AgAl (#141), (001) face, film thickness 6.3 Å by r²SCAN => electron work function 4.4 eV
Ba3Al2Si2, (010) film, about 10 Å thick, with La for the outermost Ba by GGA-PBE => electron work function 3.0 eV